Simulation summary

According to PBEsol, C4CrCuSc4 (Cm, no. 8) has an energy of mixing from Sc2CuC2 and Sc2CrC2 in the C2/m structure of -59.75 meV/atom.